Calculated properties

When the reaction CH3* + H* → CH4(g) (recombinative desorption) at two bonded surface atoms (Ga-CH3 and N-H) on otherwise bare GaN(10-10) with its in-plane lattice constants changed by +1.5% (surface cell area 1.35 nm²) is calculated with r²SCAN+rVV10, the TS distance between the C and H atoms that become bonded is 1.37 Å, the TS bond length of the Ga–C bond that is cleaved is 2.20 Å, the TS bond length of the N–H bond that is cleaved is 1.45 Å and the lower bound on the size of the imaginary frequency along the reaction coordinate at the TS is 1503 cm^-1. When the reaction CH3* + H* → CH4(g) (recombinative desorption) at two bonded surface atoms (In-CH3 and P-H) on otherwise clean InP(111)A-2×2 (1.80 nm² cell) is calculated with r²SCAN+rVV10, the TS distance between the C and H atoms that become bonded is 1.63 Å, the TS bond length of the In–C bond that is cleaved is 2.36 Å, the TS bond length of the P–H bond that is cleaved is 1.65 Å and the lower bound on the size of the imaginary frequency along the reaction coordinate at the TS is 1150 cm^-1. We ran r²SCAN+rVV10 on the reaction Ga(C2H5)3(g) + H* → Ga(C2H5)2* + C2H6(g) (exchange with a surface group; the molecule's C atom bonds to the surface group's H atom, and the rest of the molecule stays on the surface) at a surface N adatom on H-covered AlN(0001) with a 2×2 N-adatom reconstruction (surface cell area 1.00 nm²) (remark: the saddle covers only a later part of the step) and found that its TS distance between the C and H atoms that become bonded is 1.25 Å, its TS bond length of the Ga–C bond that is cleaved is 4.06 Å, its TS bond length of the N–H bond that is cleaved is 1.57 Å and its lower bound on the size of the imaginary frequency along the reaction coordinate at the TS is 543 cm^-1. When the reaction CH3* + H* → CH4(g) (recombinative desorption) at two neighbouring rebonded atoms at a step's foot (Si-CH3 and Ge-H) on otherwise H-covered Si(001)-2×1 with rebonded SB steps (4.73 nm² cell) is calculated with r²SCAN+rVV10, the TS distance between the C and H atoms that become bonded is 1.36 Å, the TS bond length of the Si–C bond that is cleaved is 2.13 Å, the TS bond length of the Ge–H bond that is cleaved is 1.97 Å and the lower bound on the size of the imaginary frequency along the reaction coordinate at the TS is 1181 cm^-1.